Calculated properties

Q: What does r2SCAN+rVV10 give for initially bare Cu(111), after adsorbing 9.1 S per nm² (0.66 nm² cell) (remark: a rebuilt layer, which a real surface needn't reach; from a provisional projection)?
A: The pre-modification mean ICOHP of intact back bonds to Cu for lifted surface Cu coordinated by 2 added S is -0.91 eV and the avg. ICOHP, intact back bonds to Cu (modified surface, lifted surface Cu bonded to 2 added S) is -0.52 eV.